Computed values

Task: estimate the r²SCAN with spin–orbit coupling result for electron carriers in Bi2OSe2 (P4/nmm, no. 129) (remark: The undoped crystal's own electrons and holes change the coefficient by 10 μV/K or more up to 10¹⁹ per cm³ at 600 K and up to 10¹⁹ at 900 K, and the second set's often at heavier doping and lower temperature too. Those values hang on the gap, and on giving electrons and holes the same relaxation time. r2SCAN usually makes a gap too narrow. HSE06 gives these bands a gap of 0.48 eV).
Answer: largest ratio of power factor to scattering time at 900 K with a thermopower of at least 100 μV/K in magnitude 38 ×10¹⁰ W/(m K² s)

Q: What does r²SCAN with spin–orbit coupling give for hole transport in Sc2Ti2O7 (C2/m, no. 12)?
A: The maximum S²σ/τ at 300 K is 25 ×10¹⁰ W/(m K² s), the maximum S²σ/τ at 600 K is 38 ×10¹⁰ W/(m K² s) and the maximum S²σ/τ at 900 K is 41 ×10¹⁰ W/(m K² s).